Computed values

At the r2SCAN+rVV10 level, (ethylcyclopentadienyl)(pyrrolyl)ruthenium adsorbed on hydroxylated m-ZrO₂(1̄11) with 4.5 bridging OH/nm² (1.33 nm² cell) shows a shortest distance from the molecule's N to the surface's Zr of 2.49 Å and a net Bader charge of the adsorbed molecule of 0.06 e.